Computed values

- AgCl₆MnV [P3̄1c, No. 163]: r²SCAN+U site-resolved magnetic moment (Mn) 4.49 Bohr magnetons, site-resolved magnetic moment (V) 1.78 Bohr magnetons
- CrPt₂Sn₄ [R3̄m, No. 166]: r2SCAN site-resolved magnetic moment (Cr) 3.56 Bohr magnetons
- NiSO₃·6H₂O [R3, No. 146]: r²SCAN+U+rVV10 site-resolved magnetic moment (Ni) 1.75 Bohr magnetons
- F₆PdPt [P2₁/c, No. 14]: r2SCAN site-resolved magnetic moment (Pd) 1.38 Bohr magnetons, site-resolved magnetic moment (Pt) 0.06 Bohr magnetons
- potassium hexafluoroplatinate(V) [R3̄m, No. 166]: r2SCAN site-resolved magnetic moment (Pt) 0.37 Bohr magnetons, site-resolved magnetic moment (F) 0.08 Bohr magnetons
- PdZn₃Zr₃ [Imm2, No. 44]: r2SCAN site-resolved magnetic moment (Pd) 0.05 Bohr magnetons
- Ti3V2W(PO4)6 [R3]: r²SCAN+U site-resolved magnetic moment (W) 1.44 Bohr magnetons
- B₂Co₅Sc₂W [P4/mbm, No. 127]: r2SCAN site-resolved magnetic moment (Sc) -0.19 Bohr magnetons, site-resolved magnetic moment (W) 0.19 Bohr magnetons, site-resolved magnetic moment (B) -0.05 Bohr magnetons
- Br₈PuSn₂Tl [P2/m, No. 10]: r²SCAN+rVV10 site-resolved magnetic moment (Pu) 4.81 Bohr magnetons
- Mg30CoAlO32 [P4/mmm]: r²SCAN+U site-resolved magnetic moment (Co) 1.84 Bohr magnetons
- Sr2FeF6 [P21/c]: r²SCAN+U site-resolved magnetic moment (Fe) 3.41 Bohr magnetons
- Cl₁₈Nb₆Rb₂V [R3̄, No. 148]: r²SCAN+U site-resolved magnetic moment (V) 2.55 Bohr magnetons
- AsCl₆CoTl [P312, No. 149]: r²SCAN+U+rVV10 site-resolved magnetic moment (Co) 2.67 Bohr magnetons, site-resolved magnetic moment (Cl) 0.03 Bohr magnetons
- Si₂Ta₂V [P4/mbm, No. 127]: r2SCAN site-resolved magnetic moment (Ta) -0.05 Bohr magnetons, site-resolved magnetic moment (V) 0.85 Bohr magnetons
- Co₂MnTe₆ [C2/m, No. 12]: r²SCAN+rVV10 site-resolved magnetic moment (Co) -0.06 Bohr magnetons, site-resolved magnetic moment (Mn) 3.38 Bohr magnetons
- AcAlNpO6 [P312]: r²SCAN+U site-resolved magnetic moment (Np) 1.06 Bohr magnetons, site-resolved magnetic moment (O) -0.05 Bohr magnetons